Within r²SCAN, Rb2CeTe3O12 (R-3m) is found to have a calculated band gap of 2.13 eV.
Mg1 S2 Zn1 (Pna2$_1$) was studied in HSE06, where its calculated band gap equals 4.09 eV.
Within r²SCAN, Ge1 Ir1 La2 (P2$_1$/m) is found to have a calculated band gap of 0.00 eV.
In1 N2 Sc3 (P6$_3$/mmc) was studied in r²SCAN, where its calculated band gap equals 0.00 eV.
Within rev-vdW-DF2, As1 In1 Te3 (P2$_1$/m) is found to have a calculated band gap of 0.00 eV.
Within HSE06, C1 Ce5 O4 (I4/m) is found to have a calculated band gap of 0.00 eV.
Within HSE06, Rb2TeO3 (C2/m) is found to have a calculated band gap of 4.84 eV.
Br16 Cl8 Cr1 Mo7 (Cm) was studied in r2SCAN+U+rVV10, where its calculated band gap equals 2.07 eV.
Ga2 Si1 Te1 (I-42d) was studied in r2SCAN+rVV10, where its calculated band gap equals 1.04 eV.
Nb3 Ni1 (Pm-3n) was studied in r²SCAN, where its calculated band gap equals 0.00 eV.
Y3BiRu4O14 (R-3m) was studied in r²SCAN, where its calculated band gap equals 0.18 eV.
Within GW (G0W0@r2SCAN), clinoenstatite (MgSiO$_3$) (P2$_1$/c) (start: r²SCAN) is found to have a calculated band gap of 8.43 eV. Measurements on MgSiO3 (enstatite, Pbca) find a band gap of 8.8 eV (300 K, normal-incidence specular reflectance).